{"formula": "tetragonal Mg6SnAl", "sg": "P4/mmm", "case": "+1.5% biaxial (100) strain at constant perpendicular cell length", "xc": "HSE06 hybrid DFT", "calculated electronic band gap [eV]": 0.0}
{"formula": "triclinic ordered CuAl0.5Ga0.5S0.5Se1.5", "sg": "P1", "xc": "HSE06 hybrid DFT", "calculated electronic band gap [eV]": 2.0}
{"formula": "trigonal ordered La3MnIn0.5Ga0.5S7", "sg": "P3", "case": "(0001)-layered antiferromagnetic order", "xc": "HISS", "calculated electronic band gap [eV]": 3.6}
{"formula": "palmierite-type Ba3Nb2O8", "xc": "DFT (PBEsol)", "calculated electronic band gap [eV]": 4.5}
{"formula": "tetragonal Ca2NiN2", "sg": "I4/mmm", "case": "sheared by +2.4% between the [001] and [110] axes", "xc": "HSEsol", "calculated electronic band gap [eV]": 2.4}
{"formula": "trigonal VWS3Se", "sg": "P3m1", "case": "pressure: 8 GPa", "xc": "HSE06+D3(BJ)", "calculated electronic band gap [eV]": 0.0}
{"formula": "tetragonal FeIr2Al4", "sg": "I4/mmm", "xc": "HSE06 hybrid DFT", "calculated electronic band gap [eV]": 0.0}
{"formula": "monoclinic ordered RbTe0.75Se0.25", "sg": "Pm", "case": "+3% biaxial (001) strain at constant perpendicular cell length", "xc": "HSE06 hybrid DFT", "calculated electronic band gap [eV]": 1.8}